First-principles data

Lu10Mn13C18 (I-43m) / DFT-r2SCAN / D_calc: 8.97 g/cm^3 / signed distance to the hull of all other phases (positive above): -29 meV atom⁻¹ / energy of cohesion: 5.78 eV/atom / density of states at the Fermi level: 0.12 per eV per atom
KBaNb2Se6 (potassium barium niobium selenide) (Cm, no. 8) / r2SCAN+rVV10 / D_calc: 5.22 g/cm^3 / energy of cohesion: 4.63 eV/atom / density of states at the Fermi level: 0.106 per eV per atom